Q: What does mBJ give for HfPd<sub>2</sub>Ba<sub>4</sub>O<sub>8</sub> in Immm, orthorhombic?
A: The computed Tran–Blaha modified Becke–Johnson (TB-mBJ) electronic band gap is 1.21 eV.